- adsorbed SiCl$_2$ on bare Rh(111), coverage 1.01 per nm², intact: vdW-DF2 (remark: the same calculation in r2SCAN+rVV10 missed its lab check; at best metastable, as a reacted form is lower in r2SCAN+rVV10) E$_{slab}$+ads − E$_{slab}$ − E$_{ads}$,free -2.45 eV
- wurtzite zinc oxide (P6$_3$mc), Ga–vacancy defect pair (GaZn–VZn), charge 0, spin 1/2, about C1 symmetry: HSE06 summed spin population Σρ(Ga) 0.00 electrons, summed spin population Σρ(O) 0.98 electrons, summed spin population Σρ(Zn) 0.02 electrons
- pristine GaN (10$\bar{1}$0) facet, surface Ga atom (bonded to 3 N, and to O of the adsorbate; level with the adsorbate-free surface's top heavy atom) beside intact adsorbed acetic acid, coverage 1.01 per nm²: HSE06 ΔSCF on r2SCAN+rVV10 geometries (remark: its lab check passed, but had no case like this; at best metastable, as a reacted form is lower) Ga 2p3/2 core-level shift with respect to the substrate line 0.39 eV
- cyclo-CH(SiI)CHCHCHCH adsorbed on the Co/Si-terminated CoSi(100) surface: RPBE//rev-vdW-DF2 (remark: the same calculation in rev-vdW-DF2 missed its lab check) ΔE$_{form}$ (ref. HI(g), SiH$_4$(g), CH$_4$(g), H$_2$(g)) 5.08 eV
- gas-phase reaction e + Pt(OAc)$_2$ → Pt(OAc) + OAc⁺ + 2e with rearrangement of the cation: r2SCAN-D4//ωB97X-D3(BJ) (remark: not checked against measurements) minimum energy thermochemically required for the reaction at 0 K 12.75 eV
- IrBi2 (P21/c), r2SCAN structure, axes b < a < c: r²SCAN (remark: without dispersion, so weakly bound layers or chains may lie too far apart) ρλ product (constant mean free path, from the direction-averaged conductivity) 147 ×10⁻¹⁶ Ω m²
- c-silicon, Ga–C defect pair ($\mathrm{Ga_{Si}}$–$\mathrm{C_{i}}$), charge 0, spin 1/2, about C2v symmetry, nucleus: Si with 4 Si at 2.34 to 2.36 Å, 5.25 Å from the atom with the most spin, mean of 4 alike: HSE06 (remark: the isotropic part lacks core polarization) Fermi-contact hyperfine coupling a for silicon-29 -12.1 MHz, A$_{dip}$(²⁹Si) (A∥ = A$_{iso}$ + 2A_dip) -1.44 MHz
- amorphous InGaZnO_x (In/Ga/Zn molar ratio 1/1/2), Zn atom (neighbours O at 1.88, 1.88 and 2.01 Å; nearest metal Zn at 2.91 Å; 1.94 Å from the defect) at an O vacancy (charge +2; the missing O was bonded to 1 Ga and 2 Zn; nearest metals Zn at 1.9 Å, Zn at 2.1 Å, Ga at 2.6 Å, Ga at 3.1 Å and Zn at 3.2 Å): LAK on r2SCAN geometries (remark: such values missed their lab check; a learned potential made the glass) C_Q(⁶⁷Zn) 46.1 MHz, quadrupolar asymmetry parameter η$_Q$ 0.68
- single In impurity in porous organosilicate glass (SiCOH) with methyl groups numbering two-thirds of the Si atoms, charge +1, Fermi level at mid-gap, mean over cells' lowest sites: HSE06 on r2SCAN geometries (remark: not checked against measurements; the glass is a bond-switching model) solution energy with a gas-phase In atom as reference -1.60 eV
- vacuum-separated HfO$_2$ (101) slab containing 8 cation planes and constructed from the non-centrosymmetric orthorhombic structure (space group Pca2_1), polar axis c, with 1 × (O replaced by NH) on each face per 36 Å² cell: r2SCAN+rVV10 (remark: not checked against measurements; it may have no barrier to the lower form; sensitive to the arrangement of H; only metastable) vacuum level offset ΔE$_{vac}$ (positive polar face minus negative polar face) -1.87 eV, ionisation energy change ΔIE from the bare film (bulk band-edge reference, two-face average) -0.51 eV
- 4-formula-unit SrTiO$_3$ perovskite supercell with 1 Hf substituted for Ti, (001) film at +2% biaxial strain, space group P1, pseudocubic axes a ≤ b, single domain at 0 K and fixed strain: PBEsol (remark: the same calculation in r2SCAN+rVV10 missed its lab check; for one orientation of the dopants; the cell is polar, so this may be a frozen ferroelectric's response; omits the quantum motion that keeps real SrTiO3 non-polar) isotropic average of the static dielectric tensor 64.8, out-of-plane static dielectric constant 77.6, static dielectric constant ε$_0$ in the a direction 56.4, static dielectric constant along b 60.3, zero-frequency relative permittivity for E ∥ c 77.6
- the gas-phase reaction B(NH2)3 → B(NH2)2 + NH2: CCSD(T)//PBE0-D3(BJ) (remark: not checked against measurements) BDE at 298 K 516.0 kJ/mol
- amorphous In$_2$O$_3$ (a-In$_2$O$_3$), O atom (bonded to 4 In; to 3 In without the defect; 3.08 Å from the defect) at an O vacancy (charge 0; the missing O was bonded to 4 In; nearest metals In at 1.6 Å, In at 1.8 Å, In at 2.2 Å, In at 2.5 Å and In at 3.6 Å): LAK on r2SCAN geometries (remark: such values missed their lab check; a learned potential made the glass) ¹⁷O quadrupolar coupling constant C_Q 2.80 MHz
- gaseous Mo(MeCp)2, name: bis(methylcyclopentadienyl)molybdenum: ωB97M-V//ωB97X-D3(BJ) E(cation//cation) − E(cation//neutral) -0.15 eV, anion energy change on optimisation from the neutral molecule's geometry 0.00 eV
- the reaction HN(CH3)2* → N(CH3)2* + H* on Si-terminated ZrSi2(021) (axes c < a < b): harmonic transition-state theory on rev-vdW-DF2 (remark: this method missed its lab check on barriers) log10 of the forward rate constant in s⁻¹ at 200 °C 6.8, log10 of the forward rate constant in s⁻¹ at 300 °C 7.9, log10 of the forward rate constant in s⁻¹ at 400 °C 8.7, log10 of the backward rate constant in site⁻¹ s⁻¹ at 300 °C and unit coverages -0.7, log10 of the reactive sticking coefficient at 300 °C -0.7
- surface step AlH(CH$_3$)$_2$* + ScI$_3$* → AlH(CH$_3$)$_2$I* + ScI$_2$* on the Al/Sc-terminated (111) face of Al$_3$Sc: r2SCAN+rVV10//rev-vdW-DF2 (remark: the same calculation in rev-vdW-DF2 missed its lab check; the saddle is only one stage's, and another may be higher; DFT didn't follow the whole path; the top lies below the separated reactants or products) energy barrier measured from the isolated adsorbed reactants 0.81 eV
- an adatom of Ti on free-standing monolayer 1T-HfS2: rev-vdW-DF2 (remark: not checked against measurements) formation energy in the 0 charge state from hcp Ti 0.60 eV
- CH$_3$-functionalized a-SiO$_2$ with 4.1 Si-CH$_3$ sites per nm², N atom (in a molecule with no bond to the surface; bonded to 2 C and Zr; one of 4 alike) of intact adsorbed Zr(NEtMe)4, coverage 0.69 per nm²: r2SCAN on r2SCAN+rVV10 geometries (remark: one small patch, and a learned potential made the glass) Bader atomic charge q(N) in the electronic ground state -1.31 e, atoms-in-molecules (AIM) charge on N with the core vacancy present and its charge counted -1.21 e, ΔN$_{Bader}$ of the adsorbate (core-hole state minus ground state, overestimates charge transfer) 0.06, initial-state N 1s CLS range over like atoms (max − min) 0.37 eV
- clean Si(001)-2×1, reaction SiH4(g) → SiH3* + H* (dissociative adsorption) at neighbouring atoms of two dimers in one row (bare Ge and bare Ge), 2.36 nm² cell: transition-state theory on rev-vdW-DF2//r2SCAN+rVV10 (remark: r2SCAN+rVV10 missed its lab check on barriers; a state with two lone dangling bonds may have a lower, spin-polarized form) log10 of the rate constant in s⁻¹ from the adsorbed state at 800 °C 9.5
- amorphous In-Ga-Zn oxide (In:Ga:Zn = 2:1:2), 91 O atoms, defect-free, quenched sample 3: r²SCAN (remark: not checked against measurements; a learned potential made the glass) mean initial-state ΔE$_B$(O 1s) for the 4 sites with 2 Ga + 1 Zn coordination (zero at the mean of all O sites) -0.21 eV, mean initial-state ΔE$_B$(O 1s) for the 3 sites with 2 Ga + 2 Zn coordination (zero at the mean of all O sites) 0.13 eV, mean initial-state ΔE$_B$(O 1s) for the 5 sites with 1 Ga + 3 Zn coordination (zero at the mean of all O sites) 0.27 eV, mean initial-state ΔE$_B$(O 1s) for the 4 sites with 2 In + 1 Ga coordination (zero at the mean of all O sites) -0.18 eV, average O 1s binding energy of the 11 atoms bound to 2 In, 1 Ga and 1 Zn relative to that of all O atoms (initial-state approximation) 0.24 eV, mean initial-state ΔE$_B$(O 1s) for the 5 sites with 2 In + 1 Zn coordination (zero at the mean of all O sites) -0.47 eV
- amorphous InGaZnO$_4$ bearing 6.9 OH groups per square nanometer, N atom (in C2H7InNO; bonded to 2 C and In, and to Ga of the surface) of the adsorbed product of the step O-In(NMe2)2* + H2O → O-In(NMe2)(OH)* + HNMe2 (earlier: In(NMe2)3 monomer binds at O-H and loses NMe2 as HNMe2), coverage 0.86 per nm²: r2SCAN ΔSCF on r2SCAN+rVV10 geometries (remark: not checked against measurements; one small patch, and a learned potential made the glass; the surface is metastable, as it has a lower form; the product may have lower forms) core-level N 1s binding-energy shift (relative to N bonded to 2 C and In in gaseous In(NMe2)3) 0.55 eV, initial-state part of the N 1s shift (relative to N bonded to 2 C and In in gaseous In(NMe2)3) 1.42 eV, final-state (screening) part of the N 1s shift (relative to N bonded to 2 C and In in gaseous In(NMe2)3) -0.87 eV
- stack of HfO2/nitrided SiO2 on Si(001), interface 3, the second interface of SiO2 with HfO2: HISS (remark: one small model of the interface; the same calculation in HSE06 missed its lab check) valence-band-edge difference, amorphous SiO$_2$ minus amorphous HfO$_2$ -0.72 eV, conduction band step going from amorphous SiO$_2$ up to amorphous HfO$_2$ -1.47 eV
- O vacancy binding two H atoms in amorphous Ga-Zn-O (Ga:Zn = 1:2), 7 sampled sites that can trap electrons, Fermi level at the conduction band minimum: HSE06 (relaxed in HSE06) (remark: a learned potential made the glass; not checked against measurements) sites stable in the +2 charge state, as a share of all sites 57 %, sites stable in the 0 charge state, as a share of all sites 43 %
- Cu/α-MoO$_3$(010) (single adatom, clean surface), unreacted with the surface: rev-vdW-DF2 (remark: the same calculation in r2SCAN+rVV10 missed its lab check) atomic binding energy to the surface, referenced to the atom in vacuum (positive if bound) 2.71 eV